Computed values

β-Si3N4 in P63/m, C on N's site next to Ti on Si's site; r2SCAN; energy of the lowest-lying structure found with net charge -1 and pair distance 3.11 Å, referenced to the closest pair -0.45 eV; energy of the lowest-lying structure found with net charge -1 and pair distance 3.3 Å, referenced to the closest pair -0.22 eV; energy of the lowest-lying structure found with net charge -1 and pair distance 3.38 Å, referenced to the closest pair 0.00 eV; energy of the lowest-lying structure found with net charge -1 and pair distance 3.58 Å, referenced to the closest pair 0.03 eV
antiperovskite OSnSr₃ in Pm3̄m, no. 221, Sr-site vacancy, in the growth limit that most favours this defect; r2SCAN+rVV10 with HSE06 band edges; defect formation enthalpy with the Fermi energy at midgap 0.39 eV
hexagonal InPtSc in P6̄2m, no. 189, (101̄0) facet, outermost layer half a layer of InPtSc, subsurface In; r2SCAN; work function Φ 4.0 eV
sapphire (aluminium oxide), Zr-Zr pair (Zr(Al)–Zr(Al)); HSE06 (remark: another spin is within 0.1 eV); total magnetic moment in charge state 0 0 μB
monoclinic copper germanium sulfide, (0 1 0) facet, outermost layer CuGeS₂, subsurface Cu₂S₂, from the bulk band edges; HSE06; electron affinity 4.5 eV
HgZn2S3 in Fdd2, S on Hg's site; HSE06; ε(2+/+) − E_v 0.00 eV; E_c − ε(2+/+) 2.10 eV; ε(+/0) − E_v 0.63 eV; E_c − ε(+/0) 1.48 eV; ε(0/2-) − E_v 1.69 eV; E_c − ε(0/2-) 0.41 eV
hcp ruthenium metal in P6₃/mmc, no. 194, single silver impurity atom; r2SCAN (remark: it replaces Ru); heat of solution ΔH_sol from the pure element 2.01 eV; ΔH_sol at saturation 2.01 eV; solute-induced volume change 3.0 Å³ per solute atom; binding energy E_b of the most strongly bound adjacent solute–vacancy pair 0.38 eV
tetragonal CdMg₃Te₄ in P4̄m2, no. 115, (0 0 1) facet, outermost layer half a layer of Cd, subsurface Te; r2SCAN+rVV10; surface relaxation Δz of the outer Cd atoms (relative to the slab center, outward positive) -1.49 angstrom